Simulation summary

According to DD-PBE0 on HSE06 geometries, Ge on Si's site next to interstitial Cu in alpha-quartz SiO2 (P3221) (charge +2, spin 1/2, about C1 symmetry) has a total spin population on the Cu atoms of 0.85 electrons, a total spin population on the Ge atoms of 0.00 electrons, a total spin population on the O atoms of 0.15 electrons and a total spin population on the Si atoms of 0.00 electrons. According to HSE06, a copper dopant on a zinc site adjacent to interstitial lithium (Cu_Zn–Li_i) in wurtzite ZnO (P6_3mc) (q = +1, S = 1/2, approximately C1 symmetry) has a total spin population on the Cu atoms of 0.77 electrons, a total spin population on the Li atoms of 0.00 electrons, a total spin population on the O atoms of 0.22 electrons and a total spin population on the Zn atoms of 0.01 electrons.